Formula, Space group, Method, E_form [eV/atom]
Rb3BaZn2F9, P-3m1, r2SCAN, -3.05